Calculated properties

crystal  case  functional  remark  result
the reaction RuH(PF3)2* → Ru(PF3)2* + H* on Al-terminated RuAl(100)  -  harmonic transition-state theory on rev-vdW-DF2  this method missed its lab check on barriers  log10(k1/s⁻¹), forward step, T = 200 °C 4.4; log10(k1/s⁻¹), forward step, T = 300 °C 6.0; log10(k1/s⁻¹), forward step, T = 400 °C 7.1; common logarithm of the rate constant of the back reaction in s⁻¹ per site, at 300 °C and unit coverages 8.6
Ru on Cu's site in amorphous Cu50Ta50  mean over sites  DFT-r2SCAN  not checked against measurements; a learned potential made the glass; only 2 sites gave a value; sites were chosen for an easy hop of the host's atom  binding energy of the solute–V_Cu pair at neighbouring sites (positive = bound) 0.04 eV; vacancy exchange barrier with a neighboring Cu vacancy 0.83 eV
amorphous Al2O3 with 7.2 OH/nm²  reaction O-H* + MoCl5 → O-MoCl4* + HCl at a full inhibitor layer of (dimethylamino)dimethyl(octyl)silane (bound by SiMe2(nOct)(NMe2) + H* → SiC10H23* + C2H7N; 2.7 per nm²), less one molecule per cell,, supercell area of 1.11 nm²  r²SCAN+rVV10  energies may be too low, as the slab itself rearranged; one patch of a glass that a learned potential made; the slab has a lower form  Bader partial charge on the reacting O atom in the transition-state structure -1.26 e; Bader partial charge on the reacting H atom in the transition-state structure 0.49 e; Bader partial charge on the reacting Mo atom in the transition-state structure 2.20 e; Bader partial charge on the reacting Cl atom in the transition-state structure -0.50 e
AlBr2Cl adsorbate on Al3Ta(110), Al-terminated  -  rev-vdW-DF2  -  change in zero-point energy upon adsorption 0.01 eV; net Bader charge of the adsorbate -1.02 e; ΔΦ (after minus before adsorption) at one adsorbate per 1.4 nm² 0.39 eV; top harmonic vibrational frequency of the adsorbed species 331 cm-1
amorphous 1:3:2 indium-gallium-zinc oxide  O atom (bonded to 2 Ga and 1 Zn; 2.43 Å from the defect) at an O vacancy holding one H (charge -1; as H on metal; the missing O was bonded to 2 In, 1 Ga and 1 Zn; nearest metals In at 2.0 Å, In at 2.2 Å, Ga at 2.2 Å, Zn at 2.3 Å and Ga at 3.5 Å)  LAK on r²SCAN geometries  such values missed their lab check; a learned potential made the glass; metals trap two of the electrons, and in HSE06 such forms are almost never as stable as charge +1  ¹⁷O quadrupolar coupling constant C_Q 4.74 MHz
elementary step SiH2I2* + * → SiHI2* + H* on Mo(321)  -  optB88-vdW//rev-vdW-DF2  the same calculation in rev-vdW-DF2 missed its lab check; it probably has a faster way to split; only an estimate, as no saddle converged; a reactant or product has no intact minimum  TS energy vs. gas-phase reactant -1.35 eV
amorphous organosilica (SiCOH) with a quarter of its siloxane linkages replaced by Si-CH2-Si (represented by Si32C16O48H32)  reaction Si-C + NH3 → Si-NH2 + H-C of one molecule with one Si-C bond, single site chosen for a low-energy transition state: bond length 1.86 Å, Si under attack with 2 O and 2 C neighbors, departing C with 2 H and 2 Si neighbors and angles to the bond of 105°, 106° and 126°  rev-vdW-DF2 on r²SCAN+rVV10 geometries  not checked against measurements; the glass is a bond-switching model  energy of the pre-reaction complex relative to the gas-phase molecule and the bare glass -0.37 eV
methanol vapor adsorbed on unpassivated Ru(0001)  intact molecule, surface coverage 0.99 nm^-2  vdW-DF2  -  shortest adsorbate–surface O–Ru distance 2.37 Å